Simulation summary

r²SCAN predicts that diffusion of the Cu self-interstitial along the coincidence interface of Al-terminated θ-CuAl2(001) with Ta-terminated WC-type TaN(0001) (domain-matched at 3:15 surface unit cells, 15° twist, TaN carrying strains of 0.1% and -3.7%) (remark: this method missed its lab check; an idealized interface) has a segregation energy relative to the same defect in bulk CuAl2 (negative = favourable) of -1.45 eV.